TASK predicts that a stack of Si3N4 on GaN(1-100) (interface 1) (remark: one small model of the interface; the same calculation in HSE06 missed its lab check) has a VBO (VBM of GaN minus VBM of amorphous Si3N4) of -0.77 eV and a conduction band offset (CBO) of amorphous Si3N4 relative to GaN, positive if the amorphous Si3N4 CBM is higher of 2.17 eV.
r²SCAN predicts that an amorphous HfO2 layer capped with amorphous La2O3 (interface 2) (remark: one small model of the interface; the same calculation in HSE06 missed its lab check) has a valence band offset, VBM of amorphous La2O3 minus VBM of amorphous HfO2 of 0.65 eV and a conduction band edge offset between amorphous La2O3 and amorphous HfO2 (positive when the La2O3 edge is lower) of 0.06 eV.
HSE gives an amorphous In3GaZn2O8 layer capped with amorphous Al2O3 (interface 2) (remark: one small model of the interface; this method missed its lab check) a valence band offset, VBM of amorphous In3GaZn2O8 minus VBM of amorphous Al2O3 of 0.51 eV and a conduction band edge offset between amorphous In3GaZn2O8 and amorphous Al2O3 (positive when the In3GaZn2O8 edge is lower) of 2.66 eV.
r²SCAN predicts that a stack of Al2O3 on 4H-SiC(0001) (interface 1, the Si face, (0001), of 4H-SiC against Al2O3) (remark: one small model of the interface; the same calculation in HSE06 missed its lab check) has a valence band offset (VBM of 4H-SiC less that of amorphous Al2O3) of 1.22 eV and a conduction band offset (CBM of amorphous Al2O3 less that of 4H-SiC) of 0.55 eV.
TASK predicts that a stack of amorphous SiO2 on β-Ga2O3(001) (interface 1) (remark: one small model of the interface; the same calculation in HSE06 missed its lab check) has a valence band offset (VBM of β-Ga2O3 less that of amorphous SiO2) of 0.23 eV and a conduction band offset (CBM of amorphous SiO2 less that of β-Ga2O3) of 4.05 eV.
HISS gives a stack of HfO2 on In-terminated InP(001) (interface 1, the upper cation-terminated (001) face of InP against HfO2) (remark: one small model of the interface; the same calculation in HSE06 missed its lab check) a VBO (VBM of InP minus VBM of amorphous HfO2) of 2.18 eV and a conduction band offset (CBO) of amorphous HfO2 relative to InP, positive if the amorphous HfO2 CBM is higher of 2.48 eV.
TASK predicts that a stack of SiO2 on Si0.75Ge0.25(110) strained to Si (interface 2) (remark: one small model of the interface; the same calculation in HSE06 missed its lab check) has a VBO (VBM of Si0.75Ge0.25 minus VBM of amorphous SiO2) of 3.63 eV and a conduction band offset (CBO) of amorphous SiO2 relative to Si0.75Ge0.25, positive if the amorphous SiO2 CBM is higher of 4.05 eV.
r2SCAN+rVV10 predicts that a SnSe2 monolayer on a polar CuInP2Se6 monolayer (√3×√3 on 1×1 cells, rotated by 30°, the polar layer strained to fit, the polar layer's dipole towards SnSe2, which lies on its side with the Cu) (remark: not checked against measurements) has a ΔEv (SnSe2 edge minus polar-layer edge) of -0.404 eV, a valence band edge Ev of SnSe2 referenced to the vacuum level beneath the polar layer of -6.578 eV, a conduction band edge difference (SnSe2 minus polar layer) of -0.333 eV and a conduction-band minimum (CBM) energy of SnSe2, with the vacuum level below the polar layer set to zero of -5.426 eV.
HSE gives an amorphous InGa3Zn2O8 layer capped with amorphous HfO2 (interface 1) (remark: one small model of the interface; this method missed its lab check) a valence band offset, VBM of amorphous InGa3Zn2O8 minus VBM of amorphous HfO2 of -0.56 eV and a conduction band edge offset between amorphous InGa3Zn2O8 and amorphous HfO2 (positive when the InGa3Zn2O8 edge is lower) of 3.25 eV.
HISS predicts that a stack of Hf0.5Zr0.5O2/SiO2 on Si(001) (interface 3, the second interface of SiO2 with Hf0.5Zr0.5O2) (remark: one small model of the interface; the same calculation in HSE06 missed its lab check) has a valence band offset, VBM of amorphous SiO2 minus VBM of amorphous Hf0.5Zr0.5O2 of -0.68 eV and a conduction band edge offset between amorphous SiO2 and amorphous Hf0.5Zr0.5O2 (positive when the SiO2 edge is lower) of -1.76 eV.
TASK predicts that a stack of La-doped HfO2/SiO2 on Si(001) (interface 2, the first interface of SiO2 with HfO2) (remark: one small model of the interface; the same calculation in HSE06 missed its lab check) has a valence band offset, VBM of amorphous SiO2 minus VBM of amorphous HfO2 of -1.37 eV and a conduction band edge offset between amorphous SiO2 and amorphous HfO2 (positive when the SiO2 edge is lower) of -1.81 eV.
HISS predicts that a stack of SiO2 on 4H-SiC(11-20) (interface 2) (remark: one small model of the interface; the same calculation in HSE06 missed its lab check) has a valence band offset (VBM of 4H-SiC less that of amorphous SiO2) of 2.43 eV and a conduction band offset (CBM of amorphous SiO2 less that of 4H-SiC) of 2.44 eV.